Simulation summary

Calculations on Cu3VS2Te2 (Cmm2) with PBEsol (remark: doubtful) yield an average high-frequency dielectric constant of 10.18, a Tr(κL)/3 at 300 K of 8.010 W/(m·K), a mean phonon thermal conductivity κph at 300 K, excluding phonon-isotope scattering of 8.248 W/(m·K) and an isotropically averaged refractive index n(λ → ∞) of 3.191. Calculations on TaAlSeCl4 (C2) (cell parameters taken from TaGaSeCl4) with r²SCAN (remark: doubtful) yield an average high-frequency dielectric constant of 5.244 and an isotropically averaged refractive index n(λ → ∞) of 2.290. With LDA, we obtain for CdSiCl6 (R-3) an average high-frequency dielectric constant of 4.189, an isotropically averaged refractive index n(λ → ∞) of 2.047 and an optical birefringence (extraordinary minus ordinary) of 0.071. Calculations on Ba2HfS4 (I4/mmm) (-2.25% (001) biaxial strain) with HLE16 (remark: doubtful) yield an average high-frequency dielectric constant of 5.896 and an isotropically averaged refractive index n(λ → ∞) of 2.428. With EV93, we obtain for Ca2SiSe4 (Ama2) an average high-frequency dielectric constant of 5.570 and an isotropically averaged refractive index n(λ → ∞) of 2.360. Calculations on CuGaBr4 (C2) with r²SCAN+D4 yield an average high-frequency dielectric constant of 3.808 and an isotropically averaged refractive index n(λ → ∞) of 1.951. Calculations on CsHSe (Pm) with AK13 yield an average high-frequency dielectric constant of 2.959 and an isotropically averaged refractive index n(λ → ∞) of 1.720. With PBEsol, we obtain for Li4BaSb2 (R-3m) (remark: doubtful) an average high-frequency dielectric constant of 10.09 and an isotropically averaged refractive index n(λ → ∞) of 3.176. Calculations on Hf4Ir4BiSb3 (P-43m) with PBEsol (remark: doubtful) yield an average high-frequency dielectric constant of 17.12 and an isotropically averaged refractive index n(λ → ∞) of 4.138. With PBEsol, we obtain for RbBrF (I4/mmm) an average high-frequency dielectric constant of 2.864, an isotropically averaged refractive index n(λ → ∞) of 1.692 and an optical birefringence (extraordinary minus ordinary) of 0.436. With PBEsol, we obtain for Be2CdZnTe2Se2 (Pmm2) (remark: doubtful) an average high-frequency dielectric constant of 7.707 and an isotropically averaged refractive index n(λ → ∞) of 2.776. With HLE16, we obtain for Ca3Mg3N4 (C2) an average high-frequency dielectric constant of 5.549 and an isotropically averaged refractive index n(λ → ∞) of 2.356. Calculations on Cd5SSe4 (I-4) with PBEsol (remark: doubtful) yield an average high-frequency dielectric constant of 7.822, a Tr(κL)/3 at 300 K of 8.193 W/(m·K), a 300 K lattice thermal conductivity (LTC) transverse to the c axis of 8.247 W/(m·K), a κL along the c axis at 300 K of 8.086 W/(m·K), a mean phonon thermal conductivity κph at 300 K, excluding phonon-isotope scattering of 8.418 W/(m·K) and an isotropically averaged refractive index n(λ → ∞) of 2.797. With PBEsol, we obtain for Li2RbPSe3S (Cm) an average high-frequency dielectric constant of 4.867 and an isotropically averaged refractive index n(λ → ∞) of 2.206. With r²SCAN, we obtain for In2AlGaS4 (C2) (remark: doubtful: this method may have relaxed the cell to another structure than the given one) an average high-frequency dielectric constant of 6.019. With SG4, we obtain for Li2ZnBr2Cl2 (Cmm2) an average high-frequency dielectric constant of 2.887 and an isotropically averaged refractive index n(λ → ∞) of 1.699. With PBEsol, we obtain for Rb2CdSnCl6 (R-3) an average high-frequency dielectric constant of 3.849 and an isotropically averaged refractive index n(λ → ∞) of 1.962. Calculations on Ca4MgS5 (Immm) with PBEsol yield an average high-frequency dielectric constant of 5.315 and an isotropically averaged refractive index n(λ → ∞) of 2.305. Calculations on Na2HgSnSeS3 (P1) with PBEsol yield an average high-frequency dielectric constant of 5.372 and an isotropically averaged refractive index n(λ → ∞) of 2.318. With PBEsol, we obtain for Ag2CdSiS2Se2 (Fmm2) (remark: doubtful) an average high-frequency dielectric constant of 8.018 and an isotropically averaged refractive index n(λ → ∞) of 2.832. With PBEsol, we obtain for Ca3Nb2O8 (C2/m) an average high-frequency dielectric constant of 3.743 and an isotropically averaged refractive index n(λ → ∞) of 1.935. With PBEsol, we obtain for Hf3Si5C8 (P3m1) (remark: doubtful) an average high-frequency dielectric constant of 12.13 and an isotropically averaged refractive index n(λ → ∞) of 3.483. With AK13, we obtain for Cs3Rb3ZnHg2Te3 (Imm2) an average high-frequency dielectric constant of 4.340 and an isotropically averaged refractive index n(λ → ∞) of 2.083. Calculations on AgLaTe2 (R-3m) with PBEsol yield an average high-frequency dielectric constant of 12.26 and an isotropically averaged refractive index n(λ → ∞) of 3.501.